DFT results

Task: estimate the r2SCAN result for Sr2Lu2O5 in P21/m.
Answer: enthalpy of formation -3.45 eV per atom

Task: estimate the r2SCAN result for V5PdSb3 in P63/mcm.
Answer: enthalpy of formation -0.15 eV per atom

Q: What does r2SCAN give for Mn2CoSi3 in P21?
A: The atomic volume is 11.4 Å^3/atom.

Q: What does r2SCAN give for a Fe6CoPt(201) slab in Pm-3?
A: The surface energy σ is 2.31 J m-2.

Task: estimate the r2SCAN+rVV10 result for AsTeF in P21.
Answer: calculated density 4.97 g/cm³, formation energy with respect to competing phases 38 meV per atom and cohesive energy (E_coh) 3.14 eV per atom

Task: estimate the HSE06 result for Sr3YTiO6 in R-3c.
Answer: computed minimum direct band gap 2.31 eV

Q: What does r2SCAN give for GaRuNbO6 in Pnc2?
A: The enthalpy of formation is -2.02 eV per atom.

In the lab, Co3O4 (Fd-3m) shows a density of 6.07 g/cm³ (spinel).
Task: estimate the r2SCAN+U result for Co3O4 in Fd-3m.
Answer: calculated density 6.05 g/cm³

Task: estimate the r2SCAN result for CuHgF8 in P-1.
Answer: bulk modulus K 19 GPa

Task: estimate the r2SCAN+rVV10 result for Y2TiSnO6 in P21/m.
Answer: calculated density 4.95 g/cm³, formation energy with respect to competing phases 100 meV per atom and cohesive energy (E_coh) 6.66 eV per atom

Q: What does r2SCAN give for ZnAlGeN3 in Pna21?
A: The atomic volume is 11.1 Å^3/atom.

Q: What does r2SCAN give for MgTa in Cmme?
A: The enthalpy of formation is 0.05 eV per atom.